Computed values

- orthorhombic SnCdPbS3 in Imm2: PBEsol calculated band gap 0.00 eV
- trigonal ordered Cd0.5Hg0.5S0.25Te0.75 in P3m1, (0001)-plane biaxial strain: +1%: HSE06 calculated band gap 0.28 eV
- orthorhombic Sc2Te3 in Fddd, at 1 GPa: PBEsol calculated band gap 0.00 eV
- monoclinic AuK2Rb2Br2Cl in P2/m, (001)-plane biaxial strain: +2.4%: r2SCAN calculated band gap 3.59 eV
- orthorhombic CS2 in Cmce, at 1.5 GPa: LDA calculated band gap 1.97 eV
- orthorhombic Pd4Pt3La2 in Fmmm: r2SCAN calculated band gap 0.00 eV
- rhombohedral In2STe2 in R-3m: HSE06 calculated band gap 0.00 eV
- HP1-SiS2 in P21/c, [010], [100] shear strain component = +1.2%: r2SCAN+D3(BJ) calculated band gap 3.41 eV
- Sr2ZrTiO6 in P4/mmm: TASK calculated band gap 2.73 eV
- monoclinic SnBa2Te3 in C2/c, (001)-plane biaxial strain: +1.5%: B1WC calculated band gap 2.45 eV
- tetragonal U4Te3O4 in I4/mmm: PBEsol (remark: doubtful) calculated band gap 0.00 eV
- triclinic GaIn2BNP3 in P1, (010)-plane biaxial strain: +2%: GW (G0W0@r2SCAN) calculated band gap 0.67 eV